DFT results

A Pb substitutional on Sb in a sheet of ScSbSeTe2 (1 of 7 replaced) was studied in r2SCAN meta-GGA (remark: doubtful), where its ΔE_sub equals -0.8 eV.